Calculated properties

Within DFT-PBEsol, neutral Ti_Zn in HfTiZn2 [P4/mmm] (32-atom cell, from the pure elements) is found to have a ΔEf of 0.84 eV.
Within DFT-PBEsol, a thin (010)-oriented layer of Ba3IrO6 (about 12 Å thick (on the ordered crystal's own axes), with S for the outermost O) is found to have a magnetization M of 0.20 Bohr magnetons per atom.
Neutral Zn_V in VMn2Zn [P4/mmm] (32-atom cell, from the pure elements) was studied in DFT (r2SCAN) (remark: doubtful), where its ΔEf equals 0.40 eV.
A (001) film of Sr2PdIn2 (about 11 Å thick (on the ordered crystal's own axes), with Ga for the outermost In) was studied in TASK, where its calculated E_gap equals 0.00 eV.
Within PBEsol+D3, the (100) Ga4AlN3P2 surface [C2] (11.5 Å film) is found to have an ionization energy of 5.37 eV.
Within DFT-PBEsol, the (11-20) surface of CaAlAsO [P63mc] (5.8 Å film) is found to have an E_surf of 0.90 J/m².
Within DFT (r2SCAN), the (11-20) PbSnTe2 surface [R-3m] (6.7 Å film) is found to have a calculated E_gap of 0.00 eV.
Within r²SCAN-L, HfNb2Mo3 [P4/mmm] is found to have an electronic density of states near the Fermi level (within about 0.4 eV) of 1.086 states/eV per atom.